Simulation summary

r²SCAN+rVV10 run on atomic Cl adsorbed on hydroxylated α-Al2O3(0001), with 15.3 bridging OH per nm², θ = 0.73 nm⁻² finished: shortest interfacial Cl-O bond, adsorbate Cl to substrate O = 2.36 Å, shortest O-H···Cl hydrogen bond length, from surface H to acceptor Cl = 2.44 Å
r²SCAN+rVV10 run on ClF3 on the rutile SnO2(110) facet, hydroxylated with 4.7 terminal and 4.7 bridging OH per nm², adsorbed without dissociation, 0.78/nm² (remark: a bond of the surface opens) finished: shortest interfacial Cl-O bond, adsorbate Cl to substrate O = 1.98 Å, shortest O-H···F hydrogen bond length, from surface H to acceptor F = 1.46 Å, largest change in chlorine-fluorine bond length on adsorption = 0.247 Å